Within optB88-vdW//r2SCAN+rVV10, the reaction Ru(tmm)(CO)3 → Ru(tmm)(CO)2* + CO* (Ru(tmm)(CO)3 = tricarbonyl(trimethylenemethane)ruthenium) at a full inhibitor layer of butyl(dimethylamino)dimethylsilane (bound by SiMe2(nBu)(NMe2) → SiC8H20N* + ½ H2; 1.9 per nm²) on bare (0001) face of ruthenium (1.57 nm² cell) (remark: not checked against measurements; the inhibitors move aside, over an unknown barrier; the top may be a constrained point on the way into the layer) is found to have a ΔE‡ relative to the separated reactants of -0.37 eV and a shift of the transition-state energy by the inhibitor, inhibited less uninhibited surface, each at its best site of 2.78 eV. The reaction GaCl3 → GaCl2* + Cl* at a full inhibitor layer of (dimethylamino)trimethylsilane (bound by SiMe3(NMe2) + H* → SiC3H9* + C2H7N; 2.5 per nm²), less one molecule per cell, on amorphous HfO2 with 6.7 OH/nm² (1.19 nm² cell) was studied in r2SCAN+rVV10 (remark: not checked against measurements; from a constrained structure, not a true saddle; one patch of a glass that a learned potential made), where its ΔE‡ relative to the separated reactants equals -1.95 eV and its shift of the transition-state energy by the inhibitor, inhibited less uninhibited surface, each at its best site equals -0.20 eV.